monoclinic HfO2 (P21/c), W_Hf–H_i center, charge -1, spin 1, about C1 symmetry, nucleus: H with 1 W at 1.64 Å, part of the defect, 1.64 Å from the atom with the most spin by HSE => ¹H HFC Axx (principal value of smallest magnitude) -22.9 MHz, ¹H hyperfine parameter A2 (principal values ordered by magnitude) -52.8 MHz, largest-magnitude principal value of the ¹H hyperfine tensor -59.4 MHz
alpha-quartz GeO2 (P3121), interstitial H next to interstitial H, charge +1, spin 1/2, about C1 symmetry, nucleus: H with 1 O at 0.98 Å, part of the defect, 2.81 Å from the atom with the most spin by HSE (remark: this charge is never the stable one) => ¹H HFC Axx (principal value of smallest magnitude) 15.8 MHz, ¹H hyperfine parameter A2 (principal values ordered by magnitude) 23.1 MHz, largest-magnitude principal value of the ¹H hyperfine tensor 37.8 MHz
HfZrO4 (Pc), La_Zr–H_i center, polar orthorhombic phase, Hf and Zr in alternate (001) planes, charge +1, spin 1/2, about C1 symmetry, nucleus: H with 1 O at 0.97 Å, 1 Hf at 2.40 Å, 1 Zr at 2.48 Å and 1 La at 2.92 Å, part of the defect, 5.01 Å from the atom with the most spin by HSE (remark: a lower, rearranged state exists) => ¹H HFC Axx (principal value of smallest magnitude) -0.29 MHz, ¹H hyperfine parameter A2 (principal values ordered by magnitude) -0.73 MHz, largest-magnitude principal value of the ¹H hyperfine tensor 1.05 MHz